Calculated properties

compound  space group  theory  result
LaSiO3F  P-62c  DFT (r2SCAN)  density 4.92 g/cm³; energy above competing phases 26 meV/atom; cohesive energy 6.62 eV/atom
Fe₆Ge₂N  I4/mmm  DFT (r2SCAN)  density 7.88 g/cm³; energy above competing phases 85 meV/atom; cohesive energy 4.51 eV/atom; states at Fermi level 0.62 per eV per atom